Calculated properties

Crystal; Symmetry; Functional; Optical dielectric constant (AMSET input)
As₂TeSe₂; C2/m, No. 12; perturbation theory (r2SCAN); 17.6